DFT results

## InGa2AlSb4 (C2/m)
MACE-MPA-0 (machine-learned potential) results
remark: without LO-TO splitting
highest zone-center phonon: 207 cm⁻¹